Simulation summary

According to HSE06 hybrid DFT, a substitutional Al impurity at the Zn site paired with a substitutional Ag impurity at the Zn site in zinc oxide (global-minimum configuration found for each charge state) (remark: not checked against measurements) has a lowest principal elastic dipole moment at charge 0 (positive sign: defect expands the lattice) of 3.0 eV, a P$_{2}$ (q = 0), elastic dipole tensor eigenvalue with P$_{1}$ ≤ P$_{2}$ ≤ P$_{3}$ (positive for expansion) of 3.1 eV and a P$_{1}$ in the 0 charge state (elastic dipole principal values ordered P$_{1}$ ≥ P$_{2}$ ≥ P$_{3}$, positive for dilatation of the crystal) of 4.5 eV.

According to r2SCAN meta-GGA, a substitutional Sb impurity at the Y site in cubic yttrium oxide in Ia-3 (global-minimum configuration found for each charge state) (remark: not checked against measurements) has a min eig(P$_{ij}$), elastic dipole tensor, q = +2, E$_{F}$ − E$_{VBM}$ = 0 (positive for expansion) of -9.1 eV, a second-largest principal value of the elastic dipole tensor P$_{ij}$ at q = +2 with the Fermi level at the valence band edge (positive sign for expansion) of -9.1 eV and a largest elastic dipole eigenvalue at charge +2, Fermi energy at the valence-band maximum (positive if the lattice expands) of -6.4 eV.

According to r2SCAN meta-GGA, a substitutional P impurity at the N site paired with a substitutional Cd impurity at the Ga site in gallium nitride (global-minimum configuration found for each charge state) (remark: the pair may not be bound; not checked against measurements) has a min eig(P$_{ij}$), elastic dipole tensor, q = -1, E$_{F}$ − E$_{VBM}$ = 0 (positive for expansion) of 26.5 eV, a second-largest principal value of the elastic dipole tensor P$_{ij}$ at q = -1 with the Fermi level at the valence band edge (positive sign for expansion) of 27.7 eV and a largest elastic dipole eigenvalue at charge -1, Fermi energy at the valence-band maximum (positive if the lattice expands) of 27.7 eV.

At the r2SCAN meta-GGA level, a substitutional S impurity at the O site in alpha-alumina (global-minimum configuration found for each charge state) (remark: not checked against measurements) shows a lowest principal elastic dipole moment at charge 0 (positive sign: defect expands the lattice) of 15.2 eV, a P$_{2}$ (q = 0), elastic dipole tensor eigenvalue with P$_{1}$ ≤ P$_{2}$ ≤ P$_{3}$ (positive for expansion) of 21.3 eV and a P$_{1}$ in the 0 charge state (elastic dipole principal values ordered P$_{1}$ ≥ P$_{2}$ ≥ P$_{3}$, positive for dilatation of the crystal) of 29.9 eV.

According to r2SCAN meta-GGA, N on O's site next to N on O's site in monoclinic ZrO2 in P21/c (in its lowest form at each charge) (remark: the supercell may bias an open shell's anisotropy; not checked against measurements) has a min eig(P$_{ij}$), elastic dipole tensor, q = +3, E$_{F}$ − E$_{VBM}$ = 0 (positive for expansion) of 0.0 eV, a second-largest principal value of the elastic dipole tensor P$_{ij}$ at q = +3 with the Fermi level at the valence band edge (positive sign for expansion) of 7.7 eV and a largest elastic dipole eigenvalue at charge +3, Fermi energy at the valence-band maximum (positive if the lattice expands) of 8.3 eV.

At the DD-r²SCAN level, As on Ga's site next to Zn on Ga's site in zinc-blende GaAs in F-43m (in its lowest form at each charge) shows a min eig(P$_{ij}$), elastic dipole tensor, q = +1, E$_{F}$ − E$_{VBM}$ = 0 (positive for expansion) of 1.7 eV, a second-largest principal value of the elastic dipole tensor P$_{ij}$ at q = +1 with the Fermi level at the valence band edge (positive sign for expansion) of 1.8 eV and a largest elastic dipole eigenvalue at charge +1, Fermi energy at the valence-band maximum (positive if the lattice expands) of 1.8 eV.

According to HSE06 hybrid DFT, a substitutional N impurity at the O site paired with a substitutional La impurity at the Hf site in hafnium oxide in Pca2$_{1}$ (global-minimum configuration found for each charge state) (remark: not checked against measurements) has a min eig(P$_{ij}$), elastic dipole tensor, q = +2, E$_{F}$ − E$_{VBM}$ = 0 (positive for expansion) of 14.4 eV, a second-largest principal value of the elastic dipole tensor P$_{ij}$ at q = +2 with the Fermi level at the valence band edge (positive sign for expansion) of 21.2 eV and a largest elastic dipole eigenvalue at charge +2, Fermi energy at the valence-band maximum (positive if the lattice expands) of 28.7 eV.

At the r2SCAN meta-GGA level, a substitutional Ti impurity at the Si site paired with a substitutional S impurity at the C site in 4H-silicon carbide (global-minimum configuration found for each charge state) (remark: not checked against measurements) shows a lowest principal elastic dipole moment at charge 0 (positive sign: defect expands the lattice) of 14.3 eV, a P$_{2}$ (q = 0), elastic dipole tensor eigenvalue with P$_{1}$ ≤ P$_{2}$ ≤ P$_{3}$ (positive for expansion) of 25.8 eV and a P$_{1}$ in the 0 charge state (elastic dipole principal values ordered P$_{1}$ ≥ P$_{2}$ ≥ P$_{3}$, positive for dilatation of the crystal) of 25.8 eV.

According to r2SCAN meta-GGA, a missing O atom paired with a substitutional S impurity at the O site in hafnium silicate in I4$_{1}$/amd (in the energetically most favorable arrangement on its migration route) (remark: not checked against measurements) has a lowest principal elastic dipole moment at charge 0 (positive sign: defect expands the lattice) of 1.2 eV, a P$_{2}$ (q = 0), elastic dipole tensor eigenvalue with P$_{1}$ ≤ P$_{2}$ ≤ P$_{3}$ (positive for expansion) of 6.3 eV and a P$_{1}$ in the 0 charge state (elastic dipole principal values ordered P$_{1}$ ≥ P$_{2}$ ≥ P$_{3}$, positive for dilatation of the crystal) of 24.1 eV.

According to r2SCAN meta-GGA, a native N interstitial paired with a substitutional Sc impurity at the Al site in aluminum nitride (global-minimum configuration found for each charge state) (remark: not checked against measurements) has a lowest principal elastic dipole moment at charge 0 (positive sign: defect expands the lattice) of 14.4 eV, a P$_{2}$ (q = 0), elastic dipole tensor eigenvalue with P$_{1}$ ≤ P$_{2}$ ≤ P$_{3}$ (positive for expansion) of 22.1 eV and a P$_{1}$ in the 0 charge state (elastic dipole principal values ordered P$_{1}$ ≥ P$_{2}$ ≥ P$_{3}$, positive for dilatation of the crystal) of 28.5 eV.

At the r2SCAN meta-GGA level, a substitutional N impurity at the O site paired with a substitutional La impurity at the Hf site in HZO in Pc (ordered phase of the alloy, minimum-energy defect configuration at each q) (remark: not checked against measurements) shows a min eig(P$_{ij}$), elastic dipole tensor, q = +2, E$_{F}$ − E$_{VBM}$ = 0 (positive for expansion) of 16.1 eV, a second-largest principal value of the elastic dipole tensor P$_{ij}$ at q = +2 with the Fermi level at the valence band edge (positive sign for expansion) of 22.9 eV and a largest elastic dipole eigenvalue at charge +2, Fermi energy at the valence-band maximum (positive if the lattice expands) of 31.4 eV.

At the HSE06 hybrid DFT level, a substitutional Fe impurity at the Ga site paired with a substitutional Be impurity at the Ga site in β-gallium oxide (global-minimum configuration found for each charge state) (remark: the supercell may bias an open shell's anisotropy; not checked against measurements) shows a min eig(P$_{ij}$), elastic dipole tensor, q = +1, E$_{F}$ − E$_{VBM}$ = 0 (positive for expansion) of -14.5 eV, a second-largest principal value of the elastic dipole tensor P$_{ij}$ at q = +1 with the Fermi level at the valence band edge (positive sign for expansion) of -11.5 eV and a largest elastic dipole eigenvalue at charge +1, Fermi energy at the valence-band maximum (positive if the lattice expands) of -1.7 eV.

According to r2SCAN meta-GGA, a missing Sc atom paired with a substitutional Zn impurity at the Sc site in cubic scandium oxide (in the energetically most favorable arrangement on its migration route) (remark: the pair may not be bound; a rival form or path lies close; not checked against measurements) has a min eig(P$_{ij}$), elastic dipole tensor, q = -4, E$_{F}$ − E$_{VBM}$ = 0 (positive for expansion) of 10.4 eV, a second-largest principal value of the elastic dipole tensor P$_{ij}$ at q = -4 with the Fermi level at the valence band edge (positive sign for expansion) of 11.4 eV and a largest elastic dipole eigenvalue at charge -4, Fermi energy at the valence-band maximum (positive if the lattice expands) of 18.3 eV.

At the DFT (PBEsol) level, a missing Ga atom paired with a substitutional Hf impurity at the Ga site in gallium phosphide (in the energetically most favorable arrangement on its migration route) (remark: a rival form or path lies close; not checked against measurements) shows a min eig(P$_{ij}$), elastic dipole tensor, q = -2, E$_{F}$ − E$_{VBM}$ = 0 (positive for expansion) of -9.1 eV, a second-largest principal value of the elastic dipole tensor P$_{ij}$ at q = -2 with the Fermi level at the valence band edge (positive sign for expansion) of -4.9 eV and a largest elastic dipole eigenvalue at charge -2, Fermi energy at the valence-band maximum (positive if the lattice expands) of -3.0 eV.